{"formula": "bare Cu(111)", "case": "tetrakis(ethylmethylamido)hafnium adsorbed on a full inhibitor layer of butanethiol (bound by BuSH → C4H9S* + ½ H2; 6.1 per nm²), less one molecule per cell,, 1.48 nm² cell", "xc": "r2SCAN+rVV10", "smallest adsorbate–inhibitor H–H separation [angstrom]": 2.13, "h(Hf) of the precursor above the uppermost heavy atom of the unperturbed layer [angstrom]": 3.8, "q_Bader of the adsorbed molecule [e]": 0.01}
{"formula": "bare W(110)", "case": "bis(tert-butylimido)bis(dimethylamido)molybdenum adsorbed on a full inhibitor layer of trimethoxy(propyl)silane (bound by Si(nPr)(OMe)3 → SiC5H13O2* + CH2O* + ½ H2; 2.0 per nm²), 1.48 nm² cell", "xc": "r2SCAN+rVV10", "smallest adsorbate–inhibitor H–H separation [angstrom]": 2.06, "h(Mo) of the precursor above the uppermost heavy atom of the unperturbed layer [angstrom]": 1.5, "q_Bader of the adsorbed molecule [e]": 0.00}
{"formula": "bare Mo(110)", "case": "bis(ethylcyclopentadienyl)ruthenium adsorbed on a full inhibitor layer of ethanol (bound by EtOH → C2H5O* + ½ H2; 5.9 per nm²), less one molecule per cell,, 1.54 nm² cell", "xc": "r2SCAN+rVV10", "remark": "the reference layer relaxed to a lower form", "smallest adsorbate–inhibitor H–H separation [angstrom]": 2.29, "h(Ru) of the precursor above the uppermost heavy atom of the unperturbed layer [angstrom]": 2.8, "q_Bader of the adsorbed molecule [e]": 0.01}
{"formula": "bare Ru(0001)", "case": "(2,4-dimethylpentadienyl)(ethylcyclopentadienyl)ruthenium adsorbed on a full inhibitor layer of acetic acid (bound by AcOH → C2H3O2* + ½ H2; 7.6 per nm²), 1.57 nm² cell", "xc": "r2SCAN+rVV10", "smallest adsorbate–inhibitor H–H separation [angstrom]": 2.08, "h(Ru) of the precursor above the uppermost heavy atom of the unperturbed layer [angstrom]": 3.7, "q_Bader of the adsorbed molecule [e]": 0.01}
{"formula": "pristine (100) surface of TiN", "case": "(1-ethyl-1,4-cyclohexadiene)(ethylbenzene)ruthenium adsorbed on a full inhibitor layer of acetylacetone (enol) (bound by Hacac → C5H7O2* + ½ H2; 3.4 per nm²), cell footprint 1.78 nm²", "xc": "r2SCAN+rVV10", "smallest adsorbate–inhibitor H–H separation [angstrom]": 2.13, "h(Ru) of the precursor above the uppermost heavy atom of the unperturbed layer [angstrom]": 4.0, "q_Bader of the adsorbed molecule [e]": -0.01}
{"formula": "amorphous HfO₂ surface with an OH density of 6.7 nm⁻²", "case": "dimethylbis(methylcyclopentadienyl)hafnium adsorbed on a full inhibitor layer of acetic acid (bound by AcOH + OH* → C2H3O2* + H2O; 6.7 per nm²), less one molecule per cell,, cell footprint 1.19 nm²", "xc": "r2SCAN+rVV10", "remark": "one patch of a glass that a learned potential made", "smallest adsorbate–inhibitor H–H separation [angstrom]": 2.01, "h(Hf) of the precursor above the uppermost heavy atom of the unperturbed layer [angstrom]": 2.2, "q_Bader of the adsorbed molecule [e]": 0.01}
{"formula": "amorphous SiO2 with 4.1 OH per nm²", "case": "tetrakis(dimethylamido)zirconium adsorbed on a full inhibitor layer of bis(dimethylamino)dimethylsilane (bound by SiMe2(NMe2)2 + H* → SiC4H12N* + C2H7N; 2.1 per nm²), 1.45 nm² cell", "xc": "r2SCAN+rVV10", "remark": "one patch of a glass that a learned potential made; the slab has a lower form", "smallest adsorbate–inhibitor H–H separation [angstrom]": 2.16, "h(Zr) of the precursor above the uppermost heavy atom of the unperturbed layer [angstrom]": 2.2, "q_Bader of the adsorbed molecule [e]": 0.01}